Simulation summary

Crystal	Space group	System	Functional	Remark	Effective mass of electrons [m₀]
WMoO$_4$	Cm, No. 8	at 1 GPa	rev-vdW-DF2	doubtful	0.64